{"formula": "polar Pca2₁ HfO₂ with cation-site fractions of 6.25% Sr and 12.5% Ta", "case": "fully relaxed, one Hf₂₆Ta₄Sr₂O₆₄ SQS, uniform switching through the tetragonal P4_2/nmc structure", "xc": "HSE06 on r2SCAN+rVV10 geometries", "remark": "not checked against measurements", "ΔEsw (switching barrier) [meV per formula unit]": 58.2}
{"formula": "polar orthorhombic (Pca21) HfO2 with Ba on 3.12% of the cation sites and Mo on 3.12% of the cation sites", "case": "stress-free, one quasi-random Hf30BaMoO64 cell, lowest unconstrained path found for polarization reversal in 32 formula units", "xc": "LDA", "remark": "not checked against measurements", "ΔEsw (switching barrier) [meV per formula unit]": 37.2}